Task: estimate the B3LYP-D4/C-PCM with no outer waters result for aqueous [Cu(C2H4N4)(OH)] (linear, singlet, ligand bound by 1 ring N, protonated at ring N; ligand, in any protonation state: 3-amino-1,2,4-triazole).
Answer: internuclear distance between the most positively charged H and the N bonded to it 1.018 angstrom, ZPVE 236.4 kJ mol⁻¹ and CN of Cu 2

Task: estimate the B3LYP-D4/C-PCM with no outer waters result for aqueous N2H6²⁺ (singlet, protonated at amine N ×2; ligand, in any protonation state: hydrazine).
Answer: internuclear distance between the most positively charged H and the N bonded to it 1.038 angstrom and ZPVE 213.9 kJ mol⁻¹

Q: What does B3LYP-D4/C-PCM with no outer waters give for NH3(aq) (singlet)?
A: The internuclear distance between the most positively charged H and the N bonded to it is 1.023 angstrom and the ZPVE is 88.7 kJ mol⁻¹.

Task: estimate the B3LYP-D4/C-PCM with no outer waters result for C3H10N2(aq) (singlet; ligand, in any protonation state: 1,3-diaminopropane).
Answer: internuclear distance between the most positively charged H and the N bonded to it 1.022 angstrom and ZPVE 362.8 kJ mol⁻¹

Q: What does B3LYP-D4/C-PCM with no outer waters give for [Cu(C3H4N2)(OH)]⁰(aq) (linear, singlet, ligand bound by 1 ring N, protonated at ring N; ligand, in any protonation state: pyrazole)?
A: The internuclear distance between the most positively charged H and the N bonded to it is 1.018 angstrom, the ZPVE is 223.7 kJ mol⁻¹ and the CN of Cu is 2.

Task: estimate the B3LYP-D4/C-PCM with no outer waters result for Zn(NH3)4²⁺ (aq) (tetrahedral geometry, singlet state).
Answer: internuclear distance between the most positively charged H and the N bonded to it 1.024 angstrom, ZPVE 400.6 kJ mol⁻¹, harmonic Zn–ligand symmetric stretching frequency 400 1/cm and CN of Zn 4

Task: estimate the B3LYP-D4/C-PCM with no outer waters result for C4H6NO4⁻ in aqueous solution (singlet, protonated at amine N; ligand, in any protonation state: L-aspartate).
Answer: internuclear distance between the most positively charged H and the N bonded to it 1.026 angstrom and ZPVE 292.3 kJ mol⁻¹

Task: estimate the B3LYP-D4/C-PCM with no outer waters result for Pb(NH3)5²⁺ (aq) (roughly square pyramidal, singlet).
Answer: internuclear distance between the most positively charged H and the N bonded to it 1.023 angstrom, ZPVE 483.6 kJ mol⁻¹ and CN of Pb 5

Q: What does B3LYP-D4/C-PCM with no outer waters give for aqueous H3NSO3 (singlet, protonated at amide N; ligand, in any protonation state: sulfamate)?
A: The internuclear distance between the most positively charged H and the N bonded to it is 1.030 angstrom and the ZPVE is 139.3 kJ mol⁻¹.

Task: estimate the B3LYP-D4/C-PCM with no outer waters result for aqueous C4H5NO4²⁻ (singlet; ligand, in any protonation state: L-aspartate).
Answer: internuclear distance between the most positively charged H and the N bonded to it 1.021 angstrom and ZPVE 254.8 kJ mol⁻¹

Q: What does B3LYP-D4/C-PCM with no outer waters give for Hg(NH3)4²⁺ (aq) (tetrahedral geometry, singlet state)?
A: The internuclear distance between the most positively charged H and the N bonded to it is 1.023 angstrom, the ZPVE is 395.3 kJ mol⁻¹, the harmonic Hg–ligand symmetric stretching frequency is 359 1/cm and the CN of Hg is 4.

Q: What does B3LYP-D4/C-PCM with no outer waters give for C6H9N3O2(aq) (singlet, protonated at amine N and ring N; ligand, in any protonation state: L-histidinate)?
A: The internuclear distance between the most positively charged H and the N bonded to it is 1.027 angstrom and the ZPVE is 424.7 kJ mol⁻¹.

Task: estimate the B3LYP-D4/C-PCM with no outer waters result for Co(NH3)6²⁺ (aq) (octahedral, spin multiplicity 4).
Answer: internuclear distance between the most positively charged H and the N bonded to it 1.023 angstrom, ZPVE 593.6 kJ mol⁻¹, harmonic Co–ligand symmetric stretching frequency 336 1/cm and CN of Co 6

Q: What does B3LYP-D4/C-PCM with no outer waters give for aqueous CH5N (singlet; ligand, in any protonation state: methylamine)?
A: The internuclear distance between the most positively charged H and the N bonded to it is 1.022 angstrom and the ZPVE is 166.5 kJ mol⁻¹.